crystal  system  method  remark  result
aluminum interstitial in amorphous Ta$_{50}$Si$_{20}$N$_{30}$  initially placed in the largest voids and relaxed, averaged over sites  RPBE on r2SCAN geometries  the same calculation in r2SCAN missed its lab check; a learned potential made the glass; other atoms move most in some hops; single hops understate the barrier to diffusion  activation energy of the lowest-barrier elementary jump 1.41 eV; saddle-point energy of the lowest-barrier hop relative to bulk Al 2.04 eV
ruthenium interstitial in amorphous NbN  initially placed in the largest voids and relaxed, averaged over sites  PBEsol on r2SCAN geometries  the same calculation in r2SCAN missed its lab check; a learned potential made the glass; the glass settled further at some sites; single hops understate the barrier to diffusion  activation energy of the lowest-barrier elementary jump 1.95 eV; saddle-point energy of the lowest-barrier hop relative to bulk Ru 2.26 eV
an extra K atom in amorphous WN  relaxed from the largest voids, mean over sites  RPBE on r2SCAN geometries  the same calculation in r2SCAN missed its lab check; a learned potential made the glass; a lower path may be missing; some hops end in hardly any well; other atoms move most in some hops; single hops understate the barrier to diffusion  activation energy of the lowest-barrier elementary jump 3.02 eV; saddle-point energy of the lowest-barrier hop relative to bulk K 4.57 eV
copper interstitial in amorphous Ru$_{50}$Ta$_{50}$  initially placed in the largest voids and relaxed, averaged over sites  RPBE on r2SCAN geometries  the same calculation in r2SCAN missed its lab check; a learned potential made the glass; single hops understate the barrier to diffusion  activation energy of the lowest-barrier elementary jump 1.03 eV
an extra Al atom in amorphous W2N  relaxed from the largest voids, mean over sites  RPBE on r2SCAN geometries  the same calculation in r2SCAN missed its lab check; a learned potential made the glass; other atoms move most in some hops; the glass settled further at some sites; single hops understate the barrier to diffusion  activation energy of the lowest-barrier elementary jump 1.60 eV; saddle-point energy of the lowest-barrier hop relative to bulk Al 1.69 eV
iridium interstitial in amorphous Ti$_{42}$C$_{17}$N$_{41}$  initially placed in the largest voids and relaxed, averaged over sites  r²SCAN  this method missed its lab check; a learned potential made the glass; single hops understate the barrier to diffusion  activation energy of the lowest-barrier elementary jump 1.38 eV; saddle-point energy of the lowest-barrier hop relative to bulk Ir 2.10 eV
an extra Ta atom in amorphous Ta75Si25  relaxed from the largest voids, mean over sites  RPBE on r2SCAN geometries  the same calculation in r2SCAN missed its lab check; a learned potential made the glass; some hops don't start from their lowest state; other atoms move most in some hops; single hops understate the barrier to diffusion  activation energy of the lowest-barrier elementary jump 1.68 eV; saddle-point energy of the lowest-barrier hop relative to bulk Ta 3.11 eV
an extra Cu atom in amorphous W2C  relaxed from the largest voids, mean over sites  r²SCAN  this method missed its lab check; a learned potential made the glass; other atoms move most in some hops; the glass settled further at some sites; single hops understate the barrier to diffusion  activation energy of the lowest-barrier elementary jump 2.15 eV; saddle-point energy of the lowest-barrier hop relative to bulk Cu 2.99 eV